{"formula": "a-InGaZnO4", "case": "O atom (neighbours Ga at 1.83 Å (which has 4 O), Ga at 1.89 Å (4 O), In at 2.16 Å (6 O)), pristine, quenched model 5, 1 eV broadening, energies calibrated against the measured ZnO peak", "xc": "r2SCAN with a full core hole", "remark": "not checked against measurements; a learned potential made the glass", "peak absorption cross section at the oxygen K edge (1st peak out of 4) [Mb]": 1.00, "O K-edge absorption cross section at the 2nd of 4 peaks [Mb]": 0.97, "O K-edge absorption cross section at the 3rd of 4 peaks [Mb]": 0.85, "oxygen K-edge X-ray absorption cross section at peak 4 of 4 [Mb]": 0.34}